DFT results

1. tetragonal RuNi<sub>3</sub> [I4/mmm]: AM05 DOS near E<sub>F</sub> (about ±0.2 eV) 1.557 states/eV per atom, average v<sub>F</sub> 2.116 10⁵ m/s
2. orthorhombic Au<sub>4</sub>CuAl [Cmmm]: LDA DOS near E<sub>F</sub> (about ±0.2 eV) 0.314 states/eV per atom
3. cubic Fe<sub>2</sub>NiSn [F-43m]: optB88-vdW DOS near E<sub>F</sub> (about ±0.2 eV) 0.777 states/eV per atom, average v<sub>F</sub> 3.350 10⁵ m/s, spin polarization P close to the Fermi level -44.16 %, maximum local spin moment 2.686 Bohr magnetons
4. tetragonal PbO<sub>2</sub> [I4<sub>1</sub>/amd], (100) plane strained biaxially by +3%: PBEsol DOS near E<sub>F</sub> (about ±0.2 eV) 0.759 states/eV per atom, energy relative to the unstrained structure 15.57 meV atom⁻¹, ⟨σ<sub>∥</sub>⟩ (tension positive) 4.741 GPa
5. trigonal Fe<sub>2</sub>Co<sub>3</sub>Ge [P-3m1]: vdW-DF-cx DOS near E<sub>F</sub> (about ±0.2 eV) 1.014 states/eV per atom, spin polarization P close to the Fermi level -64.52 %, maximum local spin moment 2.764 Bohr magnetons
6. hexagonal Ti<sub>2</sub>CuAg<sub>3</sub> [P-6m2], biaxially strained by +1.5% in the (11-20) plane, cell otherwise fixed: PBEsol DOS near E<sub>F</sub> (about ±0.2 eV) 0.777 states/eV per atom, energy relative to the unstrained structure 6.496 meV atom⁻¹, ⟨σ<sub>∥</sub>⟩ (tension positive) 4.238 GPa
7. CaCu5-type SrPt<sub>5</sub>, (10-10) plane strained biaxially by +2.4%: HSEsol DOS near E<sub>F</sub> (about ±0.2 eV) 0.459 states/eV per atom, energy relative to the unstrained structure 20.83 meV atom⁻¹, ⟨σ<sub>∥</sub>⟩ (tension positive) 7.503 GPa
8. orthorhombic Ta<sub>3</sub>MoGeP<sub>3</sub> [Amm2]: WC DOS near E<sub>F</sub> (about ±0.2 eV) 0.259 states/eV per atom
9. orthorhombic ScRuGa [Imma]: LDA DOS near E<sub>F</sub> (about ±0.2 eV) 0.707 states/eV per atom
10. tetragonal BaAg<sub>2</sub>InSn [I-4m2]: HSE06 DOS near E<sub>F</sub> (about ±0.2 eV) 0.485 states/eV per atom
11. tetragonal Ru<sub>2</sub>AuGa<sub>4</sub> [I4/mmm]: HISS+SOC DOS near E<sub>F</sub> (about ±0.2 eV) 0.297 states/eV per atom
12. trigonal PtAl<sub>5</sub> [P-3m1]: LDA DOS near E<sub>F</sub> (about ±0.2 eV) 0.390 states/eV per atom